DFT results

Formula; Space group; System; Method; Remark; Defect formation energy [eV]
Zn3PtSr2Ge4; P-4m2; neutral Ge vacancy (site 1 of 3), 30-atom cell, from the pure elements; r2SCAN+SOC; doubtful: it includes the strain energy of another functional's geometry; 0.30
Cu8Pt; I4/mmm; neutral C interstitial, 27-atom cell, Cu-rich; TM; doubtful: it includes the strain energy of another functional's geometry; 2.64
Al5CoTaTi3; P4mm; neutral Al-on-Ti antisite defect (site 2 of 3), 40-atom cell, from the pure elements; r²SCAN; -; 0.40
MoHfSb; I4/mmm; neutral Hf-on-Mo antisite defect, 30-atom cell, from the pure elements; r²SCAN; -; 0.41